DFT results

According to ωB97M-V/C-PCM//B3LYP-D4, the aqueous oxidation of the Si-Si bond of SiH3-SiH3 (a cluster model of silicon) by H2O2 with HCl (3 further explicit waters, etchant at 1 mol/L, its parts already together, an alternative to the lowest path found, one-step oxidation) (remark: this method missed its lab check) has a Gibbs energy barrier at 25 °C (largest rise from the reactants or any minimum reached first) of 140.9 kJ/mol.
At the r2SCAN level, the recoil ejection of AlH from the surface of initially bare Al(111), then modified (added H: 10.9 per nm²) (kick along the outward normal to the group AlH as a whole, which has 3 Al-Al and 3 Al-H bonds to the surface and whose Al lies 1.58 Å below the highest atom, 0.83 nm² cell at 0 K) (remark: this method missed its lab check on differences between elements' cohesive energies) shows a frozen-atom removal energy (to take neutral AlH far away with every atom frozen) of 4.69 eV.
At the transition-state theory on RPBE//r2SCAN+rVV10 level, the etch step (*O)3Si(NH2) + HF(g) → (*O)2SiF(NH2) + *OH (HF breaking the Si-O back bond, with a neighbouring group of the surface as the proton's relay) on NH2-terminated α-cristobalite SiO2(101) at 4.9 NH2 nm⁻² (1.63 nm² slab model) (remark: r2SCAN+rVV10 missed its lab check on barriers; the surface is metastable, as it has a lower form) shows a log10 of the rate of crossing the barrier in s⁻¹ (from the gas at 1 Torr, per free site, 250 °C) of -9.5, a log10 of the rate of crossing the barrier in s⁻¹ (from the gas at 1 Torr, per free site, 600 °C) of -4.8, a log10 of the rate constant of crossing the barrier in s⁻¹ (from the adsorbed state, 25 °C) of -14.6, a log10 of the rate constant of crossing the barrier in s⁻¹ (from the adsorbed state, 250 °C) of -2.9 and a log10 of the rate constant of crossing the barrier in s⁻¹ (from the adsorbed state, 600 °C) of 3.3.
According to PBEsol on HSE06 geometries, S on O's site next to Ta on Hf's site in monoclinic HfO2 (P21/c) (charge 0, spin 1/2, on the O site with 3 Hf at a mean 2.08 Å, about C1 symmetry, nucleus: O with 2 Hf at 2.06 to 2.08 Å and 1 Ta at 2.10 Å, 2.1 Å from the atom with the most spin) has an isotropic ¹⁷O hyperfine coupling a of 2.62 MHz, an axial ¹⁷O hyperfine coupling b (A∥ = a + 2b) of -3.73 MHz and a net spin on the atom (in its Voronoi cell) of 0.048 electrons.
According to r2SCAN ΔSCF on r2SCAN+rVV10 geometries, a C atom (bonded to 3 H and C; C-C 1.52 Å) of intact adsorbed SiH3(NiPr2) on clean GaN(10-10) (coverage 1.01 × 10¹⁴ cm⁻²) (remark: not checked against measurements; at best metastable, as a reacted form is lower) has a core-level C 1s binding-energy shift (relative to C bonded to 3 H and C in gaseous SiH3(NiPr2)) of -0.27 eV, an initial-state part of the C 1s shift (relative to C bonded to 3 H and C in gaseous SiH3(NiPr2)) of 1.01 eV and a final-state (screening) part of the C 1s shift (relative to C bonded to 3 H and C in gaseous SiH3(NiPr2)) of -1.28 eV.
According to LAK ΔSCF on r2SCAN geometries, an O atom (neighbours Zn at 1.95 Å (which has 3 O), Zn at 1.97 Å (4 O), Zn at 2.02 Å (4 O), Zn at 2.02 Å (4 O); 2.99 Å from the defect) at an O vacancy (charge 0; the missing O was bonded to 2 Ga and 1 Zn; nearest metals Ga at 1.5 Å, Ga at 1.5 Å, Zn at 2.1 Å, Zn at 3.0 Å and Zn at 3.4 Å) in non-crystalline Ga-Zn oxide of metal composition Ga:Zn = 1:5 (remark: not checked against measurements; a learned potential made the glass) has a core-level O 1s binding-energy shift (relative to its element's mean in the defect-free film) of 0.11 eV.
According to RPBE on r2SCAN+rVV10 geometries, a shorted capacitor of polar (Pca21) Hf0.5Zr0.5O2 (001) between Ti-ended TiN(111) electrodes (8 cation planes thick, ordered alloy, rock-salt TiN strained to fit the film, abrupt single-domain model, polarization counted from cubic fluorite, with 1/2 O removed and 1/2 N added for each outermost cation at its top interface, at the bottom electrode) (remark: the same calculation in r2SCAN+rVV10 missed its lab check; includes any change in the interface's bonding) has a change in the electron barrier on polarization switching (pointing away from the electrode minus toward it) of 0.54 eV.
According to HSE06, a Mg substitutional on Si next to an O substitutional on C in 4H-SiC (4H polytype, charge +1, spin 1/2, on the hexagonal site of C and the quasi-cubic site of Si, about C1 symmetry, nucleus: Mg with 3 C at 2.05 to 2.16 Å and 1 O at 2.09 Å, part of the defect, 2.16 Å from the atom with the most spin) has a quadrupole coupling eQVzz/h of ²⁵Mg of -17.4 MHz, a field-gradient asymmetry η of 0.38, a net spin on the atom (in its Voronoi cell) of 0.054 electrons, a net s spin on the atom (in its PAW sphere) of -0.003 electrons, a net p spin on the atom (in its PAW sphere) of 0.018 electrons and a net d spin on the atom (in its PAW sphere) of 0.006 electrons.